Computed values

Compound & Symmetry & System & Theory & Calculated bandgap [eV] \\
\hline
HfTaSi4 & Pmma & at the lattice parameters of TiTaSi4 & PBE & 0.00 \\